| Crystal | Space group | Theory | 46 component of the elastic stiffness tensor in Voigt notation [GPa] |
|---|---|---|---|
| MgSiAsP | Cc | r²SCAN | -0.9 |